First-principles data

[PBEsol] monoclinic Li2NiCuO4 (space group P2/m): min. NN distance for Ni = 1.881 angstrom